* F at a subsurface interstitial site of the Al/Sc-terminated Al3Sc(111) surface, most favorable subsurface site in the top 2.15 Å for the most weakly adsorbed atom at a coverage of 4.6 F atoms per nm² (4 per supercell), the rest left on the surface: RPBE on rescaled rev-vdW-DF2 geometries (remark: the same calculation in rev-vdW-DF2 missed its lab check on pure metals; metastable, as a structure with another adatom moved lies lower) energy difference ΔE with respect to F at the surface adsorption site 1.44 eV
* F absorbed interstitially just under the (111) surface of Al, 2.0 F nm⁻², minimum-energy site for 2.15 Å ≤ depth ≤ 4.3 Å: BEEF-vdW on rescaled rev-vdW-DF2 geometries (remark: the same calculation in rev-vdW-DF2 missed its lab check on pure metals; reference state: has an imaginary mode, so a lower structure may lie near) energy difference ΔE with respect to F at the surface adsorption site 1.87 eV
* interstitial F in the subsurface of Si-terminated C54-TiSi2(111), axes a < b < c, the most weakly bound atom of an adsorbed layer of 4.4 F atoms/nm² (3 per cell), with the others left on the surface, most stable site 2.15 to 4.3 Å deep: RPBE on rescaled rev-vdW-DF2 geometries (remark: the same calculation in rev-vdW-DF2 missed its lab check on pure metals; the clean surface is partly reconstructed; reference state: metastable, as a structure with another adatom moved lies lower) energy difference ΔE with respect to F at the surface adsorption site 3.17 eV
* subsurface interstitial F under the Al-terminated θ-CuAl2(001) surface, the most weakly bound atom of an adsorbed layer of 5.5 F atoms/nm² (4 per cell), with the others left on the surface, most stable site 2.15 to 5 Å deep: RPBE on rescaled rev-vdW-DF2 geometries (remark: the same calculation in rev-vdW-DF2 missed its lab check on pure metals) energy difference ΔE with respect to F at the surface adsorption site 1.68 eV